Compound; Space group; Method; Cell volume per atom [Å3/atom]
Bi2BrCl7; P1; r2SCAN+rVV10; 29.0